First-principles data

amorphous HfO2 with 6.7 OH per nm², band of the bend of OH bonded to two Hf (the 4th highest in wavenumber of 5 such; one mode per cell) at the reacting site after the step O-H* + O-HfCl3* → (O)2HfCl2* + HCl (earlier: HfCl4 binds at O-H and loses Cl as HCl), 1.2 nm² cell by r2SCAN+rVV10 (remark: not checked against measurements; one small patch, and a learned potential made the glass; the product may have lower forms) -> per-cell infrared absorption intensity for light polarized normal to the surface 8.1 km/mol
amorphous InGaO_x (In/Ga = 3/1), O atom (bonded to 2 In and 1 Ga at 1.81 to 2.18 Å), quenched, defect-free, sample ID 8 by HSE06 on r2SCAN geometries (remark: such values missed their lab check; a learned potential made the glass) -> nuclear quadrupole coupling constant C_Q of ¹⁷O 3.15 MHz
O vacancy near the interface of a Hf0.5Zr0.5O2 and SiO2 bilayer on Si(001), Hf0.5Zr0.5O2 outermost, 2.7 Å into the amorphous Hf0.5Zr0.5O2 from interface 2, the first interface of SiO2 with Hf0.5Zr0.5O2, at a site bonded to 1 Hf + 2 Zr by hybrid DFT (HSE06) (remark: one site in one model; a metastable level; this method missed its lab check) -> ΔQ between the relaxed geometries of charge states +1 and 0 3.9 amu^½ Å
bond-breaking step that turns adsorbed AlHCl2 into adsorbed AlHCl plus chlorine adatom on Al/Ru-terminated RuAl(110) by harmonic transition-state theory on rev-vdW-DF2 (remark: this method missed its lab check on barriers) -> log10(kf/s⁻¹) at 200 °C 11.3, log10(kf/s⁻¹) at 300 °C 11.6, log10(kf/s⁻¹) at 400 °C 11.7, common logarithm of the rate constant of the back reaction in s⁻¹ per site, at 300 °C and unit coverages 10.0, log10 of the fraction of gas-phase collisions with the surface that lead to reaction at 300 °C 0.0